Simulation summary

atomic H on C-precovered Ir(111) (3.9 C/nm²) (cell cross-section 1.03 nm^2) was studied in r2SCAN+rVV10//rev-vdW-DF2 (remark: the same calculation in rev-vdW-DF2 missed its lab check on clean surfaces; the layer rearranges into a lower form than its reference; the search may have missed a lower arrangement of the layer), where its formation energy relative to H2(g) equals -0.50 eV and its shift in adsorption energy vs. the clean surface (positive if weaker) equals 0.12 eV.

Within r2SCAN+rVV10//rev-vdW-DF2, CN adsorbed on Ni(111) (remark: the same calculation in rev-vdW-DF2 missed its lab check) is found to have a formation energy relative to CH4(g), NH3(g) and H2(g) of 2.21 eV.

adsorbed CHCCHCHCC on Ru(10-11) was studied in r2SCAN+rVV10//rev-vdW-DF2 (remark: the same calculation in rev-vdW-DF2 missed its lab check), where its ΔEf [CH4(g)/H2(g) reference] equals 5.59 eV.

Within rev-vdW-DF2, Ru(CH3NC(CH3)NCH2)(Me-amd)(CO)2 adsorbed on Al-terminated RuAl(100) (Me-amd: N,N'-dimethylacetamidinate) (remark: this method missed its lab check; some starts fell apart, so it may be short-lived) is found to have a formation energy referenced to solid Ru and gas-phase CH4, NH3, H2O and H2 of 9.26 eV.

the Cl-for-O substitution in amorphous In-Ga oxide with 1 In to every 2 Ga (O position with first-shell Ga at 1.87, 1.88, 2.04 Å in the undefected host, EF at the CB minimum, (1/2)Cl2 and (1/2)O2 as energy references) was studied in DD-PBE0 (remark: a learned potential made the glass; not checked against measurements; one site in one model), where its E_form, charge state +1 equals 2.89 eV and its E_form, charge state -1 equals 3.57 eV.

adsorbed MoH(CO)3 on Mo(110) was studied in rev-vdW-DF2 (remark: this method missed its lab check), where its formation energy referenced to solid Mo and gas-phase CH4, H2O and H2 equals 2.20 eV.

CHNH on the mixed nitrogen/titanium-terminated TiN (100) surface was studied in RPBE//rev-vdW-DF2 (remark: the same calculation in rev-vdW-DF2 missed its lab check), where its formation energy relative to CH4(g), NH3(g) and H2(g) equals 2.46 eV.

a-In-Ga-Zn-O (In:Ga:Zn = 1:3:2) containing an O_i defect (peroxo site, q = 0 geometry: d(O–Ga) = 1.92 Å, d(O–Zn) = 2.12 Å, d(O′–Ga) = 1.89 Å, d(O′–Zn) = 2.00 Å, EF = EC, vs. ½O2) was studied in r2SCAN meta-GGA (remark: a learned potential made the glass; not checked against measurements, and a related check on crystals missed; a single hole may be bound too weakly; one site in one model), where its E_form, charge state -1 equals 0.08 eV.